HSE06 predicts that AgPuI$_4$ [#10] has a calculated band gap of 2.15 eV.
GW (G₀W₀@r²SCAN) predicts that Rb$_2$NbF$_6$ [#164] has a calculated band gap of 4.35 eV.
r2SCAN gives Ta$_3$Co$_4$B$_7$ [#63] a calculated band gap of 0.00 eV.
r²SCAN+rVV10 predicts that CH6MnN10 [P21/c] has a calculated band gap of 2.68 eV.
HSE06 predicts that Mg$_2$CdCl$_6$ [#12] has a calculated band gap of 5.64 eV.
HSE06 gives Tl2HoErSe4 [P2/m] (remark: 4f levels left out) a calculated band gap of 1.64 eV.
r2SCAN predicts that Ta$_3$V [#63] has a calculated band gap of 0.00 eV.
r2SCAN gives Sr$_8$CuZn$_2$ [#2] a calculated band gap of 0.00 eV.
HSE06 gives Rb5GdCr4O16 [P2/m] a calculated band gap of 3.88 eV.
HSE06 predicts that Sr$_2$DyRuO$_6$ [#14] (remark: 4f levels left out) has a calculated band gap of 2.38 eV.
HSE06 gives Cs$_2$LiTbCl$_6$ [#225] (remark: 4f levels left out) a calculated band gap of 6.37 eV.
HSE06 gives Ag$_2$InSbS$_4$ [#31] a calculated band gap of 2.00 eV.
HSE06 gives Rb2PdSb2 [Cmcm] a calculated band gap of 1.27 eV.
HSE06 predicts that double perovskite Ca$_2$TiSiO$_6$ has a calculated band gap of 4.08 eV.
HSE06 gives Cs$_2$PtBr$_3$Cl [#38] a calculated band gap of 3.13 eV.
HSE06 gives Rb$_2$YOs$_3$O$_{12}$ [#166] a calculated band gap of 0.00 eV.
HSE06 gives C$_{12}$H$_{14}$Cl$_2$N$_2$Zn [#15] a calculated band gap of 4.89 eV.
HSE06 gives KY$_3$Ag$_2$Se$_6$ [#12] a calculated band gap of 2.47 eV.
HSE06 gives BiCu2InSe4 [I-42m] a calculated band gap of 1.29 eV.
HSE06 gives PdC$_{10}$N$_2$H$_8$Br$_2$Cl$_2$ [#2] a calculated band gap of 4.13 eV.
HSE06 gives Co$_2$Ni$_5$Cu$_2$ [#12] a calculated band gap of 0.00 eV.
HSE06 predicts that Rb$_3$CePu$_3$S$_8$ [#166] has a calculated band gap of 1.00 eV.
HSE06 predicts that RbNd(CO$_3$)$_2$ [#15] (remark: 4f levels left out) has a calculated band gap of 6.02 eV.
r2SCAN gives Cu2Zn3Al [Fddd] a calculated band gap of 0.00 eV.